Compound	Symmetry	System	Theory	Remark	Result
Ti2CoAl3	R-3m	at 4 GPa	optB88-vdW	-	atomic volume 14.3 Å³/atom
Zn3Pt6CoNi2	C2/m	-	r2SCAN	-	compression modulus 213 GPa
Ca$_{4}$PBr$_{5}$	C2/m	-	HSE06	-	electron effective mass m* 0.54 mₑ
La4SnGe3	Cm	-1% biaxial strain in the (010) plane	PBEsol	-	density of states N(E) averaged over approximately E$_{F}$ ± 0.2 eV 0.887 states/eV per atom; ΔE vs. the undeformed cell 2.545 meV atom⁻¹; half-trace of the in-plane stress tensor (compression negative) -1.409 GPa
Sn$_{2}$Se	Cmcm	under an applied pressure of 2 GPa	rVV10	-	atomic volume 32.0 Å³/atom
Ge$_{4}$SnSSe$_{4}$	R3m	-	r2SCAN	-	min. optical phonon freq. at Γ (imag. as negative) 35.34 1/cm
half-Heusler TiPtGe	-	(110)-plane biaxial strain: +1.5%	r2SCAN	-	atomic volume 17.8 Å³/atom
HfW$_{2}$TiO$_{8}$	Imm2	same cell size and shape as HfZr$_{2}$TiO$_{8}$	PBEsol	-	density of states N(E) averaged over approximately E$_{F}$ ± 0.4 eV 0.448 states/eV per atom; spin polarisation near the Fermi level 4.54 %; largest atomic spin magnetic moment 0.161 Bohr magnetons
Sn$_{2}$S$_{3}$Te	P3m1	-	rev-vdW-DF2	without LO-TO splitting	highest Γ-point phonon frequency 304 1/cm
PtRhB$_{2}$	I$\bar{4}$m2	under an applied pressure of 1.5 GPa	PBEsol	-	calculated E$_{g}$ 0.00 eV
YAlAs2	P3m1	-	rSCAN	-	directional harmonic mean hole mass ⟨1/m$_{h}$*⟩⁻¹ 1.250 mₑ
Ca3Ga2O6	I4/mmm	at 3 GPa	r2SCAN	-	min. optical phonon freq. at Γ (imag. as negative) 95.59 1/cm; mean high-frequency relative permittivity 3.710; long-wavelength index of refraction (isotropic average) 1.926; refractive index difference n$_{e}$ − n$_{o}$ -0.041
Ca$_{2}$Au$_{3}$Ga	Pmm2	-	r2SCAN	-	E$_{f}$ -0.76 eV per atom
PdPtTe2O6	P-1	-	mTASK	-	electron effective mass m* 1.08 mₑ
KAgTl$_{2}$O$_{2}$	Cm	-	PBEsol	-	directional harmonic mean hole mass ⟨1/m$_{h}$*⟩⁻¹ 1.022 mₑ
Cs$_{2}$KAg$_{3}$C$_{6}$	C2/m	-	r2SCAN	-	static relative permittivity 6.7
Pb$_{4}$AtI$_{7}$	Cm	-	HSE06	-	calculated E$_{g}$ 2.82 eV
HfS$_{2}$BrCl	P1	-	r2SCAN+D3(BJ)	-	atomic volume 24.9 Å³/atom
gamma′-Ni3Al	Pm-3m	+1.2% biaxial strain in the (110) plane	HSE06	-	min. optical phonon freq. at Γ (imag. as negative) 207.4 1/cm
RbIF$_{2}$	P6$_{3}$/mmc	-	PBEsol	-	electron effective mass m* 0.84 mₑ
La$_{2}$C$_{2}$P$_{4}$ClF	Pm	-	HISS+SOC	-	electron effective mass m* 0.48 mₑ
AlGa$_{3}$TiO$_{8}$	Cm	under an applied pressure of 5 GPa	r2SCAN	without LO-TO splitting	highest Γ-point phonon frequency 840 1/cm
BaSrCu$_{2}$Zn$_{2}$	P$\bar{3}$m1	-	HSE06	-	compression modulus 33 GPa
B8 aluminum arsenide	-	-	optB88-vdW	-	density of states N(E) averaged over approximately E$_{F}$ ± 0.2 eV 0.229 states/eV per atom; average electron speed at the Fermi level 5.972 10⁵ m/s